First-principles data

| formula | space group | system | functional | remark | result |
|---|---|---|---|---|---|
| Ba₂Au₂Zn | C2/m, no. 12 | - | r2SCAN meta-GGA | - | shortest Ba–X distance (X in the first shell) 3.377 Å; largest Ba–ligand distance in the first coordination shell 3.546 Å |
| Ba₂LaTaO₆ | R-3, no. 148 | biaxially strained by -1.5% in the (11-20) plane | HSE06 hybrid DFT | doubtful: the cells may differ in a second way, such as a distortion that only some of them made, so their differences needn't come from the stated change | shortest Ba–X distance (X in the first shell) 2.688 Å; largest Ba–ligand distance in the first coordination shell 2.766 Å; out-of-plane strain normal to (11-20) 1.319 % |
| BaTi₂AlO₆ | Cm, no. 8 | - | r2SCAN meta-GGA | - | shortest Ba–X distance (X in the first shell) 2.438 Å; largest Ba–ligand distance in the first coordination shell 2.625 Å |
| Ba₃Au₄In₂ | C2/m, no. 12 | - | r2SCAN meta-GGA | - | shortest Ba–X distance (X in the first shell) 3.314 Å; largest Ba–ligand distance in the first coordination shell 3.947 Å |
| monoclinic BaBiO₃ | C2/m, no. 12 | - | r2SCAN meta-GGA | - | shortest Ba–X distance (X in the first shell) 2.694 Å; largest Ba–ligand distance in the first coordination shell 2.835 Å |
| BaCu₂O₂ | I4₁/amd, no. 141 | ε_biax = +3% in the (001) plane, all other strains zero | r2SCAN meta-GGA | doubtful | shortest Ba–X distance (X in the first shell) 2.664 Å |
| K2NiF4-type Ba₂ZrO₄ | - | - | HSE06 hybrid DFT | doubtful: two programs disagree under PBEsol | shortest Ba–X distance (X in the first shell) 2.622 Å |
| ordered BaSn₀.₇₅Ge₂.₂₅ | Cm, no. 8 | - | r2SCAN meta-GGA | - | shortest Ba–X distance (X in the first shell) 3.389 Å; largest Ba–ligand distance in the first coordination shell 4.314 Å |